Task: estimate the ωB97M-V/C-PCM//B3LYP-D4 with no outer waters and a literature proton hydration energy result for the formation of [Bi(C6H4O2)(H2O)3]⁺(aq) from [Bi(C6H5O2)(H2O)6]²⁺(aq) with release of H⁺ and 3 H2O into solution (ligand, in any protonation state: catecholate) (remark: the same calculation in ωB97M-V/SMD missed its lab check).
Answer: acidity constant pK_a at 25 °C -10.6

Q: What does transition-state theory on RPBE give for a single Zn adatom at a close-packed step of fcc Co(100) (remark: the same calculation in r2SCAN+rVV10 missed its lab check on barriers; the prefactor is assumed, and may be tenfold off)?
A: The per-path rate constant for interlayer exchange down the step at 25 °C is 0.0035 s⁻¹, the per-path rate constant for interlayer exchange down the step at 100 °C is 3.6 s⁻¹, the per-path rate constant for interlayer exchange down the step at 250 °C is 9700 s⁻¹ and the per-path rate constant for interlayer exchange down the step at 400 °C is 770000 s⁻¹.

Q: What does r2SCAN give for B diffusion along the Σ3 (112)[1-10] symmetric tilt grain boundary in bcc W (remark: this method missed its lab check)?
A: The activation energy for diffusion along [1-10] (including any defect formation energy) is 2.52 eV, the activation energy for diffusion along [11-1] (including any defect formation energy) is 2.85 eV, the activation energy in the easiest direction minus the bulk value is 0.83 eV and the activation enthalpy of s·δ·Dgb relative to volume diffusion, lowest-energy direction is -0.87 eV.

Q: What does PBEsol ΔSCF on r2SCAN+rVV10 geometries give for an O atom (in a molecule with no bond to the surface; bonded to C and Si; one of 4 alike) of intact adsorbed Si(OEt)4 on (0001)-oriented β-Si3N4 with surface concentrations of 6.0 × 10¹⁴ NH2/cm² and 6.0 × 10¹⁴ NH/cm² (surface coverage 0.67 nm⁻²) (remark: not checked against measurements)?
A: The O 1s core-level shift relative to O bonded to C and Si in gas-phase TEOS is -0.55 eV.

Task: estimate the RPBE result for Ge segregant at the N-terminated Ru(0001)/TiN(111) coincidence interface (one solute atom per 1.01 nm², with TiN strained 0.3% and 0.3% to fit a 16:13 surface-cell match at 13.9° rotation) (remark: the same calculation in r2SCAN missed its lab check; an idealized interface, with no sites tried inside the TiN).
Answer: Rice-Wang embrittlement energy per solute atom, signed negative for embrittlers and positive for cohesion enhancers, solute ending up on the TiN fracture surface -1.17 eV

Q: What does PBEsol give for the band of the symmetric Mo-N stretch of NH bonded to three Mo (one mode per cell) at the reacting site after the step NH2* → NH* + H* (earlier: NH2 is adsorbed alone) on uncovered (110) face of molybdenum (supercell cross-section 1.1 nm²) (remark: not checked against measurements; the product may have lower forms)?
A: The out-of-plane IR intensity per cell is 0.6 km/mol.

Q: What does PBEsol give for rutile TiO2 with 1 Ti replaced by In and 1 by P in a supercell of 16 formula units (lowest-energy config. found, stress = 0, SG Cm, ideal rutile axes, a ≤ b) (remark: the same calculation in PBEsol on the r2SCAN+rVV10 structure missed its lab check)?
A: The a-axis high-frequency permittivity ε∞ is 6.62, the high-frequency dielectric constant along b is 6.62 and the high-frequency dielectric constant along c is 8.02.

Q: What does r2SCAN-D4//ωB97X-D3(BJ) give for the gas-phase formation of Ta(CH3)3BrCl and HCl from Ta(CH3)3Cl2 and HBr by protonolysis (remark: the same calculation in ωB97M-V missed its lab check on activation energies)?
A: The enthalpy of the singlet transition state relative to the separated reactants at 298 K is 38.2 kJ mol⁻¹.

Task: estimate the ωB97M-V/SMD//B3LYP-D4 result for the oxidation by HO2⁻(aq) of the Si-C bond of the Si(OSiH3)2(OH)-CH3 cluster, a model of low-k organosilicate (3 extra explicit H2O, [etchant] = 1 M, multistep oxidation pathway) (remark: this method missed its lab check; probably too high, as this functional overestimates saddles with a long O-O bond).
Answer: ΔG(TS2) relative to separated reactants at 25 °C, C–O forms, Si–C breaks, O–O breaks and H transfers 124.5 kJ mol⁻¹

Task: estimate the HSE06 result for an Al_{Si}-F_{i} pair in 4H-SiC (4H polytype, charge -1, spin 1/2, on the hexagonal site of Si, about C1 symmetry, nucleus: C with 4 Si at 1.88 to 1.89 Å, 2.8 Å from the atom with the most spin) (remark: this charge is never the stable one).
Answer: smallest-magnitude principal value of the ¹³C hyperfine tensor 14.9 MHz, ¹³C hyperfine tensor eigenvalue with the second-largest absolute value 15.1 MHz, A(¹³C) principal value (largest in magnitude) 34.2 MHz and core-polarization correction to the ¹³C Fermi-contact hyperfine coupling -6.63 MHz

Q: What does DD-PBE0 on HSE06 geometries give for a F_{O}-Zr_{La} pair in hexagonal La2O3 (charge -1, spin 1/2, on the O site with 6 La at a mean 2.73 Å, about C1 symmetry, nucleus: La with 7 O at 2.31 to 2.74 Å, 3.85 Å from the atom with the most spin) (remark: the cell is far too small for this state)?
A: The site spin magnetisation (Voronoi-cell integration) is 0.004 electrons.

Task: estimate the PBEsol ΔSCF on HSE06 geometries result for a Si atom (bonded to 3 O at 1.59 to 1.73 Å and 1 N at 1.68 Å; 1.8 Å from the defect's centre; 1.4 Å into the amorphous Si4O5N2 from the interface) at an N vacancy (charge +1; 1.9 Å into the amorphous Si4O5N2 from the interface) in a stack of Si4O5N2 on (001) silicon (remark: atoms' shifts narrowly missed their lab check; one small model of the interface; atoms move off their sites; the frozen core made Si's shifts 12% too large in test molecules).
Answer: Si 2p binding energy shift with respect to the same atom without the defect 1.36 eV, initial-state Si 2p binding energy shift relative to the same atom in the defect-free structure 1.31 eV and ΔEB^final(Si 2p), screening term only, vs. the same atom without the defect 0.05 eV

Task: estimate the ωB97X-D3(BJ) result for the gas-phase formation of GeCl3NHN(CH3)2 and HCl from GeCl4 and (CH3)2NNH2 by protonolysis.
Answer: bond length r(Ge–Cl) (reactant 1, reacting bond) 2.11 Å, MBO(Ge–Cl) for the reacting bond in the first reactant 1.12, net charge on the Ge atom in reactant 1 by Hirshfeld partitioning 0.42 e, internuclear distance of the reacting H–N bond in the second reactant 1.01 Å and H–N Mayer bond order in the second reactant (reacting bond) 0.99

Q: What does HSE06 give for Br diffusing interstitially in zircon-type ZrSiO4 (path: the lowest for long-range travel along one line, charge +1) (remark: a rival form or path lies close; not checked against measurements)?
A: The migration volume (positive if pressure raises the barrier) is 3.8 Å3, the dE_m/dε for in-plane biaxial strain, (001) plane (ε > 0 in tension) is -131 meV/%, the minimum strain derivative of the migration barrier over orientations, uniaxial stress along [100] (tensile strain positive) is -197 meV/% and the max. dE_m/dε over orientations (uniaxial stress ∥ [100], tensile ε > 0) is 73 meV/%.

Q: What does LC-ωPBE-D3(BJ)/SMD//B3LYP-D4 give for HCl-induced cleavage of the In-O bond in the In(OH)2(H2O)-OGa(OH)2(H2O) cluster model of an In, Ga, Zn or Sn oxide (e.g. IGZO or ITO), in aqueous solution (3 more waters included explicitly, 1 mol dm⁻³ etchant with its components already associated, metal first takes up the new ligand) (remark: this method missed its lab check; the metal has fewer neighbors than in many solids, so may react far more easily than its film; the metal may hold too few waters; ωB97M-V's barriers on metals are below measured ones; forms with a further bridge, which can be much lower, were left out)?
A: The Gibbs free energy of activation ΔG‡ at 25 °C for the greatest climb from the reactants or any previously reached minimum is 33.6 kJ mol⁻¹ and the lg(k/s⁻¹) per bond from Eyring theory at 25 °C and c(preassociated etchant) = 1 mol/L is 6.9.

Q: What does DD-PBE0 on HSE06 geometries give for Al on Hf's site next to Ta on Hf's site in HfO2 (Pca21) (charge -1, spin 1/2, about C1 symmetry, nucleus: O with 1 Al at 2.04 Å, 2 Hf at 2.15 to 2.28 Å and 1 Ta at 2.26 Å, 2.26 Å from the atom with the most spin) (remark: the electron may be partly the host's own)?
A: The Fermi contact hyperfine coupling a_iso of ¹⁷O is -0.51 MHz, the anisotropic part b of the ¹⁷O hyperfine interaction (A∥ = a_iso + 2b) is -4.06 MHz, the ¹⁷O quadrupole coupling constant is -1.33 MHz and the site spin magnetisation (Voronoi-cell integration) is 0.037 electrons.

Q: What does CCSD(T)//ωB97X-D3(BJ) give for the gas-phase formation of GeI4 and HCl from GeClI3 and HI by protonolysis?
A: The ΔHr(T = 298 K) is -14.3 kJ mol⁻¹.

Task: estimate the r2SCAN+rVV10 result for the reaction AsH3(g) → AsH2* + H* (dissociative adsorption; AsH2 goes to the Ga atom and H to the Sb atom) at two bonded surface atoms (bare Ga and bare Sb) on bare GaSb(110) surface (periodic surface cell, 1.58 nm²).
Answer: d_As-Ga (new bond, final state) 2.44 Å and d_H-Sb (new bond, final state) 1.77 Å

Q: What does RPBE//rev-vdW-DF2 give for the reaction Ru(PhEt)(chd)* → Ru(cyclo[CH2CHCHCHCHCH])(PhEt)* + H* on Ru(10-15) precovered with 11.8 H per nm² (1.69 nm² cell, PhEt: ethylbenzene, chd: 1,3-cyclohexadiene) (remark: the barrier may be too low, as DFT didn't follow the whole path; any barrier to entering the layer is left out)?
A: The apparent activation energy relative to the gas-phase reactant is 0.23 eV.

Q: What does HSE06 give for C_O accompanied by added H near the interface of an a-SiO2 layer on a-InGaZnO4 (model #2) (1.9 angstroms inside the InGaZnO4 (amorphous) from interface 1) (remark: one site in one model; includes a wider rearrangement of the stack; an unsure charge correction; the passivant doesn't stay bonded at the defect; binding against interstitial H probably comes from the glass's unlike sites, not an attraction; its depth differs with its charge; not checked against measurements)?
A: The H binding energy relative to interstitial H 5.0 Å into a-InGaZnO4, positive if bound, EF at midgap of a-InGaZnO4 is 0.34 eV.

Q: What does DLPNO-CCSD(T)/CBS//B3LYP-D4 plus ωB97M-V/SMD solvation give for the aqueous Si(OSiH3)(OH)2-OSiH3 + HF2⁻ reaction (Si–O cleavage, SiO2 cluster model) (1 extra explicit H2O, 1 M etchant, associative mechanism) (remark: this method missed its lab check; with so few waters the barrier may be far off)?
A: The Gibbs free energy of activation ΔG‡ at 25 °C for the greatest climb from the reactants or any previously reached minimum is 41.8 kJ mol⁻¹ and the lg(k/s⁻¹) per bond from Eyring theory at 25 °C and c(etchant) = 1 mol/L is 5.5.

Task: estimate the transition-state theory with Eckart tunneling on PBE0-D3(BJ)//ωB97X-D3(BJ) result for the gas-phase ligand exchange Ti(N(CH3)2)2Cl2 + Si2H6 → TiH(N(CH3)2)2Cl + SiH3SiH2Cl (remark: not checked against measurements).
Answer: decadic logarithm of the reaction rate constant in cm³ per molecule per second at 100 °C in the high-pressure limit -30.4, decadic logarithm of the reaction rate constant in cm³ per molecule per second at 200 °C in the high-pressure limit -27.2, decadic logarithm of the reaction rate constant in cm³ per molecule per second at 300 °C in the high-pressure limit -25.1 and decadic logarithm of the reaction rate constant in cm³ per molecule per second at 400 °C in the high-pressure limit -23.6

Task: estimate the HSE06 result for the point defect Ga_{Zr} in baddeleyite (ZrO2) (charge +1, spin 1, about C1 symmetry, nucleus: Zr with 7 O at 2.06 to 2.27 Å, 3.72 Å from the atom with the most spin) (remark: a lower, rearranged state exists; the isotropic part lacks core polarization).
Answer: b(⁹¹Zr) (axial hf coupling, A∥ = a + 2b) -0.30 MHz

Q: What does LAK on r2SCAN geometries give for a Ga atom (bonded to 5 O; to 6 O without the defect; 2.38 Å from the defect) at interstitial H (charge +1; as a hydroxyl; nearest metals Ga at 2.3 Å, Ga at 2.4 Å, Ga at 2.4 Å, Ga at 2.5 Å and Ga at 2.9 Å) in am-Ga2O3 (remark: such values missed their lab check; a learned potential made the glass)?
A: The ⁷¹Ga C_Q is -11.7 MHz.

Task: estimate the PBE0-D3(BJ)//ωB97X-D3(BJ) result for the product complex of the gas-phase ligand exchange Cu(dmap)2 + BCl3 → Cu(dmap)Cl + BCl2OCH(CH2N(CH3)2)(CH3) (doublet; dmap: 1-dimethylamino-2-propoxide) (remark: not checked against measurements).
Answer: enthalpy at 298 K with respect to the infinitely separated reactants -209.6 kJ mol⁻¹

Q: What does r2SCAN-D4//ωB97X-D3(BJ) give for gaseous PdMe2(PMe3) (name: dimethyl(trimethylphosphine)palladium) (remark: not checked against measurements)?
A: The vertical IE is 7.37 eV, the adiabatic IP (cation undergoes rearrangement) is 5.79 eV, the adiabatic electron affinity is 0.40 eV and the vertical detachment energy of the anion is 0.70 eV.

Task: estimate the RPBE result for Mg diffusion along the Σ19 (331)[1-10] symmetric tilt grain boundary in fcc Al (remark: the same calculation in r2SCAN missed its lab check; may depend on the cell's width).
Answer: activation energy for migration of the Mg interstitial or interstitialcy along [1-10] 0.77 eV and activation energy for migration of the Mg interstitial or interstitialcy along [11-6] 0.98 eV

Task: estimate the HSE06 on r2SCAN geometries result for an O atom (bonded to 3 In; 2.86 Å from the defect) at an O vacancy holding one H (charge +1; as H on metal; the missing O was bonded to 1 In and 2 Ga; nearest metals In at 1.6 Å, Ga at 1.9 Å, Ga at 3.2 Å, In at 3.2 Å and Ga at 3.3 Å) in amorphous In-Ga oxide (In:Ga = 2:1) (remark: such values missed their lab check; a learned potential made the glass; includes a lasting rearrangement of the glass).
Answer: C_Q (e²qQ/h) of ¹⁷O 4.93 MHz

Q: What does r2SCAN+rVV10//rev-vdW-DF2 give for the bond-breaking step that turns adsorbed Hf(NH3)I into adsorbed Hf(NH2)I plus hydrogen adatom on Hf/N-terminated HfN(100) (remark: this method puts whole depositions too far uphill)?
A: The reaction energy for separately adsorbed reactants and products is -1.93 eV.

Q: What does HSE06 give for interstitial H near the interface of Si3N4 on Si(111) (0.6 Å into the amorphous Si3N4 from interface 1, bonded to 1 N at charge +1, bonded to 1 Si at charge -1) (remark: one site in one model; shallow levels aren't counted; its depth differs with its charge)?
A: The Fermi-level-independent charge state within the band gap of Si is 1 e.

Q: What does r2SCAN ΔSCF on r2SCAN+rVV10 geometries give for a Si atom (in C6H16NSi; bonded to 2 H and N, and to O and Cu of the surface) of reacted SiH3(NiPr2) (split into C6H16NSi (on Cu and O) and H (on Cu)) on clean Cu2O(111) slab (surface coverage 0.81 nm⁻²) (remark: not checked against measurements; another termination may be more stable; the surface is metastable, as it has a lower form; includes a rearrangement of the slab; other products may be lower)?
A: The Si 2p3/2 binding energy shift relative to Si bonded to 3 H and N in gas-phase SiH3(NiPr2) is 0.35 eV, the Si 2p3/2 initial-state shift with respect to Si bound to 3 H and N in the gas-phase SiH3(NiPr2) molecule is 2.21 eV and the final-state relaxation contribution to the Si 2p3/2 BE shift with respect to the Si atom bonded to 3 H and N in the gas-phase SiH3(NiPr2) molecule is -1.86 eV.

Q: What does HISS give for the point defect Ta_{i} in alpha-Al2O3 (R-3c) (N↑ − N↓ equivalent to 2 μB at q = +1 and 1 μB at q = 0) (remark: such values missed their lab check)?
A: The Eem^vert (e⁻ capture, initial q = +1) is 0.27 eV, the vertical optical ionization energy, electron to the conduction band, initial charge state 0 is 3.45 eV, the vertical PL energy, valence band hole captured by the defect at q = 0 is 5.99 eV and the vertical valence-band-to-defect transition energy, initial charge +1 is 9.18 eV.